Calculated properties

calcium chloride (111) (Pa-3); r2SCAN+rVV10; surface energy: 0.39 J/m²
enargite-type copper selenophosphate, point defect As_{Se}; r2SCAN, against HSE06's band edges; defect's deepest level, from the nearer band edge: 0.18 eV; defect's acceptor level, above the valence-band top: 0.18 eV; defect's classical barrier to capture: 2.25 eV; peak energy of the acceptor's emission: 0.81 eV
CsCl-type cesium iodide, point defect Te_{I}; the study of a defect (r2SCAN+rVV10, against HSE06's band edges); defect's formation energy in mid-gap, under the growth that favours it: 0.59 eV
Ti3AgAu2Al3 (Cmcm), (001) surface; DFT-r2SCAN; surface energy: 1.30 J/m²